compound & space group & functional & result \\
\hline
BaRhAuP & P4/nmm & r²SCAN & phosphorus 3p occupation number per atom 3.9; occupied P 3p band center relative to the Fermi level -4.40 eV \\
Ti$_4$Mo$_2$Zn$_3$C$_3$ & C2/c & r²SCAN & main component V$_{zz}$ of the EFG tensor at Mo -1.37 ×10²¹ V/m²; electric field gradient asymmetry η at the molybdenum nucleus 0.54; modulus of the molybdenum nuclear quadrupole coupling e²Qq/h 0.729 MHz; maximum molybdenum nuclear quadrupole resonance (NQR) frequency 0.208 MHz \\
CuAuZn$_6$ & P$\bar{1}$ & r²SCAN & C$_{abs}$/V of a small sphere in water (400–700 nm) 11 μm²/μm³; C$_{abs}$/V of a small sphere in water (700–1350 nm) 3.5 μm²/μm³ \\
KRh$_2$SbAs & I4mm & r²SCAN & modulus of the arsenic nuclear quadrupole coupling e²Qq/h 31.5 MHz; maximum arsenic nuclear quadrupole resonance (NQR) frequency 15.7 MHz \\
MgCoRh$_2$C & P4/mmm & r²SCAN & ΔE$_f$ -0.19 eV per atom \\
LaSc$_5$In$_6$ & Immm & r²SCAN & color coordinate L* 80; color coordinate a* -1; CIE b* 0.00; C* 1 \\
Mg$_4$Pd$_5$Zn & P4/mmm & r²SCAN & ΔE$_f$ -0.69 eV per atom \\
Ca$_4$MgAu & C2/c & r²SCAN & imaginary part of the interband dielectric function at 0.5 eV 95; imaginary part of the interband dielectric function at 0.75 eV 50; imaginary part of the interband dielectric function at 1 eV 27; imaginary part of the interband dielectric function at 1.25 eV 14; imaginary part of the interband dielectric function at 1.5 eV 9.6; imaginary part of the interband dielectric function at 2 eV 5.3 \\
CuAuO$_2$ & R$\bar{3}$m & r²SCAN & log-log slope of magnetic moment versus volume 0.14; bulk modulus 160 GPa \\
Pb$_2$EuI$_6$ & R$\bar{3}$m & r2SCAN+rVV10 shifted to the HSE06 gap & real part of the refractive index at 589 nm with the electric field perpendicular to c 2.26; refractive index n$_c$ at 589 nm 2.19 \\
TaNbV$_2$Ni$_2$ & Amm2 & r²SCAN & total DOS at the Fermi energy calculated with SOC 0.87 per eV per atom; cohesive energy per atom with spin-orbit coupling (SOC) 5.57 eV per atom \\
Ni5Sb & Cmmm & r²SCAN & J$_s$ 0.25 T; electron spin polarisation at ε$_F$ -62 % \\